DFT results

amorphous InGaZnO4 (cooled at 3 K/ps), O atom (neighbours Ga at 1.85 Å (which has 3 O), Ga at 1.93 Å (4 O), Ga at 1.94 Å (4 O); 3.0 Å from the defect) at an O vacancy (charge +1; the missing O was bonded to 1 In and 2 Ga; nearest metals Ga at 1.8 Å, Ga at 2.0 Å, In at 2.5 Å, In at 3.2 Å and Ga at 3.7 Å) by LAK on r²SCAN geometries (remark: a learned potential made the glass; this form is never the stable one in HSE06) => s-like net spin within the atom's PAW radius 0.005 electrons, p-projected spin density integrated over the atomic PAW sphere 0.050 electrons
P42/nmc tetragonal HfO2, Gd on 12.5% of cation sites, compensating O vacancies on 3.12% of O sites, on a (001) polar-phase template at +2% epitaxial strain, in its own energetically favored orientation, one Hf28Gd4O62 quasirandom configuration by GGA-PBEsol (remark: the same calculation in r2SCAN+rVV10 missed its lab check; the tetragonal cell is distorted, and is tetragonal only on average) => mean static dielectric constant at fixed strain 23.9, zero-frequency out-of-plane permittivity, strain-clamped, with in-plane fourfold axis 25.6, minimum principal value of the static relative permittivity tensor at fixed strain 19.2, ε2^S (static, ε1^S ≤ ε2^S ≤ ε3^S, principal values) 24.7, largest principal static relative permittivity ε^S 27.8
monolayer MoS2, after adsorbing 11.5 F per nm², reaction HF(g) → F(surface) + 1/2 H2(g), 1.40 nm² cell by HSE06//r²SCAN+rVV10 (remark: not checked against measurements; a rebuilt layer, which a real surface needn't reach; its electronic state is in doubt) => integral reaction energy at this coverage, averaged from zero coverage 1.22 eV
wurtzite AlN, N_{Al}, net spin moment: 1 μB for charge -1, 2 μB for charge -2 by HSE (remark: one vibration describes it poorly; such values missed their lab check) => electron–phonon coupling strength (Huang–Rhys factor) in charge state -1, from the geometry of charge state -2 20, ħΩ (charge -1, -1/-2 configuration coordinate) 72 meV, ħΩ (charge -2, -1/-2 configuration coordinate) 34 meV, emission FWHM at 0 K for hole capture in charge state -2 0.41 eV
amorphous SiO2 with 4.1 OH per nm², reaction [C6H4N3]* + HfCp(NMe2)3 → NMe2* + [C6H4N3]Hf(C5H5)(NMe2)2 (HfCp(NMe2)3 = (cyclopentadienyl)tris(dimethylamido)hafnium) at a full inhibitor layer of benzotriazole (bound by benzotriazole + OH* → C6H4N3* + H2O; 2.1 per nm²), less one molecule per cell,, 1.45 nm² cell by optB88-vdW//r²SCAN+rVV10 (remark: not checked against measurements; one patch of a glass that a learned potential made; the reference layer relaxed to a lower form; the slab has a lower form) => final-state energy with products adsorbed, relative to reactants at infinite separation -1.60 eV, ΔE, separated reactants → separated products -0.28 eV
ZnSe in F-43m, (110) antiphase boundary, with in-plane displacement from the ideal configuration, normal strain ε⊥ = −3%, including work against constant σ⊥, fault repeat distance 30 Å by HSE06 on r²SCAN geometries (remark: not checked against measurements) => calculated bandgap narrowing 1.097 eV, ΔE_VBM (E_VBM minus that of the perfect crystal) 0.782 eV, ΔEc relative to the perfect crystal (positive = higher in energy) -0.315 eV, calculated band gap of the perfect crystal 2.417 eV
rutile TiO2 with 3 Ga for Ti and 1 interstitial Ga in 16 formula units, lowest arrangement found, stress-free, space group P1, the ideal rutile cell's axes a ≤ b by GGA-PBEsol (remark: the same calculation in r2SCAN+rVV10 missed its lab check; the rutile cell can't hold a distortion that may lower it; undoped rutile TiO2 comes out much too soft) => soft phonon frequency for polarization along a 212 1/cm, soft TO mode frequency for E ∥ b 178 1/cm, soft-mode wavenumber along c 256 1/cm, fraction of the a-axis ionic permittivity due to the soft mode 0.24, fraction of the b-axis ionic permittivity due to the soft mode 0.15, soft-mode fraction of the ionic dielectric constant along c 0.21
an O vacancy in a stack of monoclinic HfO2(010) between TiN(001) electrodes, 4.4 Å from the electrode's outer plane at interface 1, in the monoclinic HfO2, at a site bonded to 4 Hf, 9.4×10¹³ per cm² by r²SCAN (remark: one site in one model; not checked against measurements) => ΔEf at the gate-electrode Fermi level, O2 molecules as reference 6.23 eV, ΔE_scav for this O taking an inner N site of the electrode, with the N displaced towards or into the interface, negative if favorable 6.32 eV, ΔE(O at this site + existing V_N in electrode → O on the N site), negative if downhill 1.67 eV, ΔE(O: this site → nearer interface), negative if favorable 0.11 eV
uncovered (0001) face of ruthenium, surface Ru atom (bonded to 9 Ru, and to F of the adsorbate; level with the adsorbate-free surface's top heavy atom) beside intact adsorbed SiMe3F, coverage 0.99 × 10¹⁴ cm⁻² by PBEsol ΔSCF on r²SCAN+rVV10 geometries (remark: its lab check passed, but had no case like this; at best metastable, as a reacted form is lower) => binding energy of the Ru 3d5/2 photoemission line (zero at the Fermi level, calibrated using one measured line) 279.76 eV, Ru 3d5/2 CLS relative to the substrate component -0.23 eV
oxygen vacancy in 1:3:6 amorphous In-Ga-Zn oxide (In:Ga:Zn cation ratio), structure 4, 154 atoms per cell, EF = EC, μ = ½E(O2) by r²SCAN (remark: a learned potential made the glass; not checked against measurements; corrected for the glass's own relaxation) => defect formation energy at the lowest-energy site, q = +2 2.49 eV
hydroxylated m-HfO2 (-111) surface, terminal OH density 2.3 nm⁻² and bridging OH density 2.3 nm⁻², following replacement of 1.5 OH nm⁻² by F, reaction OH(surface) + HF(g) → F(surface) + H2O(g), surface area of 1.31 nm² per cell by RPBE//r²SCAN+rVV10 (remark: not checked against measurements) => integral reaction energy at this coverage, averaged from zero coverage -0.60 eV, mean reaction energy between 0.8 nm⁻² and this coverage -0.55 eV
gaseous AlClI, name: chloroiodoaluminium by ωB97M-V//ωB97X-D3(BJ) => Al 3s AO contribution to the ionized MO (vertical ionization) 41 %, I 5p AO contribution to the ionized MO (vertical ionization) 22 %, Al 3p AO contribution to the ionized MO (vertical ionization) 20 %, Cl 3p AO contribution to the ionized MO (vertical ionization) 11 %, fraction of the orbital vacated by vertical ionization not spanned by the occupied free-atom shells 6 %, r_rms of the orbital vacated on vertical ionisation 2.0 Å
Si-I, nearest-neighbor Zn_{Si}–Al_{Si} pair, charge 0, spin 1/2, about Cs symmetry, nucleus: Si with 4 Si at 2.35 to 2.36 Å, 2.35 Å from the atom with the most spin, mean of 2 alike by PBEsol on HSE06 geometries (remark: the cell is far too small for this state; the isotropic part lacks core polarization) => A_iso(²⁹Si) -1.65 MHz, ²⁹Si anisotropic hyperfine parameter b (with A∥ = a + 2b) -2.93 MHz
wurtzite Al0.67Sc0.33N alloyed with B at 16.7% of the cation sites, (0001) film, εxx = εyy = 0%, single SQS cell (Al24Sc16B8N48), single ferroelectric domain by r²SCAN+rVV10 => electronic (clamped-ion) part of the piezoelectric coefficient e33 -0.44 C/m², internal-strain term of e33 2.94 C/m², C33 (clamped-ion) 389 GPa
otherwise hydrogen-covered germanium (110) surface, reaction Br* + H* → HBr(g) (recombinative desorption) at two bonded surface atoms (Ge-Br and Sn-H), A = 1.36 nm² per surface cell by HSE06-D3(BJ)//r²SCAN+rVV10 (remark: r2SCAN+rVV10 missed its lab check on barriers) => ΔE‡ 1.77 eV, reverse reaction barrier relative to the adsorbed product state 0.24 eV, overall activation energy, largest rise from any state to a later one, with desorption included 1.91 eV
wurtzite Al0.67Sc0.33N co-doped with Ca (8.33% of cation sites) and Si (8.33% of cation sites), stress-free, Al24Sc16Si4Ca4N48 SQS supercell, one configuration, monodomain by LDA (remark: not checked against measurements) => stiffness coefficient C11 274 GPa, stiffness coefficient C12 151 GPa, stiffness coefficient C13 135 GPa, stiffness coefficient C33 167 GPa, stiffness coefficient C44 93 GPa
Cu2As in P4/nmm, r2SCAN-optimized geometry by r²SCAN => resistivity–mean free path product for transport along a, constant-λ approximation 9.37 ×10⁻¹⁶ Ω m², ρ₀λ product along c (constant mean free path approximation) 13.2 ×10⁻¹⁶ Ω m², resistivity scaling figure of merit ρλ (constant-λ approximation, from orientation-averaged σ) 10.4 ×10⁻¹⁶ Ω m²
aqueous cleavage of the Ge-Ge bond of GeH2(GeH3)-GeH3 (a cluster model of germanium) by acid hydrolysis with H3O⁺, 3 further explicit waters, etchant at 1 mol/L, an alternative to the lowest path found, dissociative path by ωB97M-V/SMD//B3LYP-D4 (remark: this method missed its lab check; rough, as a constrained structure stands in for a saddle; ωB97M-V's barriers for Ge and SiGe are far above those from measured etch rates) => activation free energy at 25 °C (largest rise from the reactants or any earlier minimum) 197.1 kJ/mol
H atom adsorbed on the clean W(110) surface, coverage of 0.88 × 10¹⁴ cm⁻² by vdW-DF2 => shortest adsorbate–surface H–W distance 1.93 Å
scission of surface-bound CCHCHCCHC into surface-bound CCHCHC and CHC on Rh(111) predosed with O to 6.0 atoms/nm², in-plane cell area 1.01 nm² by RPBE//rev-vdW-DF2 (remark: not checked against measurements) => ΔE_rxn (species adsorbed separately) 1.15 eV
amorphous In-Ga-Zn oxide (In:Ga:Zn = 2:3:1), O atom (bonded to 1 In and 2 Ga; 3.88 Å from the defect) at interstitial H (charge -1; as H on metal; nearest metals In at 1.8 Å, In at 2.1 Å, Ga at 2.9 Å, In at 3.0 Å and Ga at 3.4 Å) by r²SCAN (remark: such values missed their lab check; a learned potential made the glass; usually not the lowest form at this charge) => ¹⁷O QCC (C_Q) 5.89 MHz, η (EFG) 0.62
Mo in Im-3m, solute element W at the (110)-oriented free surface, unreconstructed vicinal (5 4 -1) surface, steps along [1-11], terrace width 11.5 Å, one W per 8.1 Å of step length, W substituting for a step-edge Mo atom by r²SCAN+rVV10 on rescaled PBEsol geometries => local magnetic moment on W 0.0 μ_B
aqueous-phase Si–N bond breaking by H3PO4 in silicon nitride modeled by the Si(NH2)F2-NH2 cluster, with 3 extra explicit water molecules and 1 M etchant, via an associative route by ωB97M-V/SMD//B3LYP-D4 (remark: this method missed its lab check; ωB97M-V's Si-N barriers are far below those from measured etch rates) => gas-phase electronic term ΔE‡_gas of the Gibbs energy of activation at 25 °C 90.9 kJ/mol, continuum solvation contribution to the Gibbs energy of activation at 25 °C -22.7 kJ/mol, ZPE correction to the activation free energy at 25 °C -9.4 kJ/mol, ΔH_therm contribution to ΔG‡(25 °C) 3.0 kJ/mol, entropy correction (-TΔS) to the Gibbs activation energy at 25 °C -7.2 kJ/mol
OH- and NH-terminated β-Si3N4(0001) (6.0 OH/nm², 6.0 NH/nm²), reaction O-H* + butanal → O-(butanal·H)*, A = 1.50 nm² per cell by r²SCAN+rVV10 (remark: not checked against measurements; the slab has a lower form) => final-state energy with products adsorbed, relative to reactants at infinite separation -0.89 eV